Calculated properties

compound & system & method & on-site IFC of P (softest axis) [eV/Å²] & intermediate principal value of the onsite force-constant tensor Φ_ii of the phosphorus atom [eV/Å²] & largest eigenvalue of the on-site force-constant matrix of P [eV/Å²] \\
\hline
monoclinic hafnium dioxide & oxygen-site phosphorus (PO), O_3c site, defect charge +1, P relaxed to an interstitial-like position next to the vacated site & HSE06 & 10.9 & 15.1 & 28.3 \\